Computed values

Manganese substituting for cobalt (site 1 of 2) in alpha-Co2Si (sublattice concentration 1/16) was studied in MACE-MPA-0 (machine-learned potential), where its substitution energy E_sub equals -0.12 eV.

Within OFR2, yttrium substituting for tin in Cu2ZnSnS4 (No. 82) (sublattice concentration 1/4) (remark: doubtful: it includes the strain energy of another functional's geometry) is found to have a substitution energy E_sub of -3.02 eV.

Within r2SCAN meta-GGA, aluminum substituting for iron in ScMnFe4 (No. 216) (sublattice concentration 1/16) is found to have a substitution energy E_sub of -1.19 eV.

Within vdW-DF2, iridium substituting for ruthenium in La2RuCo3 (No. 194) (sublattice concentration 1/6) is found to have a substitution energy E_sub of -0.92 eV.

Fe substituting for Ru in WMoRu3Co3 (P-6m2) (1 in 9) was studied in r2SCAN+rVV10, where its substitution energy E_sub equals 0.63 eV.

Zirconium substituting for lead in PbO2 (No. 62) (sublattice concentration 1/8) was studied in PET-MAD-S 1.6 (machine-learned potential), where its substitution energy E_sub equals -8.00 eV.

Within DFT (PBEsol), cadmium substituting for gallium (next to 8 Ta) in Ta6Ga5 (No. 194) (sublattice concentration 1/20) is found to have a substitution energy E_sub of 1.78 eV.

Within r2SCAN+D3(BJ)-ATM, S substituting for Cl (site 1 of 2) in FrAuCl3 (I4/mmm) (1 in 24) (remark: doubtful: it includes the strain energy of another functional's geometry) is found to have a substitution energy E_sub of 2.39 eV.

Within r2SCAN meta-GGA, silicon substituting for indium (site 2 of 2) in In2GaP3 (No. 146) (sublattice concentration 1/16) (remark: doubtful) is found to have a substitution energy E_sub of 1.19 eV.

Within DFT (PBEsol), Ge substituting for Ga (site 4 of 4) in Ga7Al3 (P-1) (1 in 28) (remark: doubtful: the cells may differ in a second way, such as a distortion that only some of them made, so their differences needn't come from the stated change) is found to have a substitution energy E_sub of 0.15 eV.

Within BEEF-vdW, silver substituting for rhodium (next to 8 Ti) in Ti3MoRh2 (No. 164) (sublattice concentration 1/12) (remark: doubtful: it includes the strain energy of another functional's geometry) is found to have a substitution energy E_sub of 2.52 eV.

Silver substituting for rhodium (5-fold site) in La2MnRh3Sb4 (No. 21) (sublattice concentration 1/9) was studied in DFT (PBEsol), where its substitution energy E_sub equals 1.26 eV.

Manganese substituting for iridium (10-fold site) in ZrIrSn (No. 190) (sublattice concentration 1/12) was studied in SCAN+rVV10 (remark: doubtful: it includes the strain energy of another functional's geometry), where its substitution energy E_sub equals 2.61 eV.

Within MACE-MPA-0 (machine-learned potential), zinc substituting for platinum (site 3 of 4) in Pt9AlSn2 (No. 123) (sublattice concentration 1/36) is found to have a substitution energy E_sub of 0.16 eV.

Within SevenNet-l3i5 (machine-learned potential), antimony substituting for platinum in CaPt2O4 (No. 131) (sublattice concentration 1/8) is found to have a substitution energy E_sub of -1.81 eV.

Antimony substituting for sulfur (4-fold site) in Bi2OS2 (No. 67) (sublattice concentration 1/12) was studied in rVV10, where its substitution energy E_sub equals 2.21 eV.

Within SOGGA, zirconium substituting for magnesium in chalcopyrite MgSiP2 (sublattice concentration 1/10) is found to have a substitution energy E_sub of 1.30 eV.

Rhenium substituting for bismuth in rhombohedral Bi2Se3 (No. 166) (sublattice concentration 1/14) was studied in HSE06 hybrid DFT (remark: doubtful: it includes the strain energy of another functional's geometry), where its substitution energy E_sub equals 1.98 eV.

Antimony substituting for tellurium (site 3 of 3) in Ag2AlTe3 (No. 9) (sublattice concentration 1/18) was studied in HSE06 hybrid DFT (remark: doubtful: it includes the strain energy of another functional's geometry), where its substitution energy E_sub equals -0.15 eV.

Within r2SCAN meta-GGA, calcium substituting for magnesium (site 2 of 3) in Mg6LaCu2 (No. 123) (sublattice concentration 1/24) is found to have a substitution energy E_sub of 0.30 eV.

Mn substituting for Mo (site 2 of 3) in TiMo3Ga2C2 (P3m1) (1 in 12) was studied in r2SCAN meta-GGA, where its substitution energy E_sub equals -0.23 eV.

Sb substituting for Si (5-fold site) in ZrNi2Si3 (C2/m) (1 in 24) was studied in DFT-LDA (remark: doubtful: it includes the strain energy of another functional's geometry), where its substitution energy E_sub equals 1.48 eV.

Magnesium substituting for silicon in SiO2 (No. 122) (sublattice concentration 1/16) was studied in DFT (PBEsol), where its substitution energy E_sub equals 7.13 eV.

Within SevenNet-l3i5 (machine-learned potential), oxygen substituting for nitrogen in LaRh2Si2N (No. 139) (sublattice concentration 1/5) is found to have a substitution energy E_sub of -1.45 eV.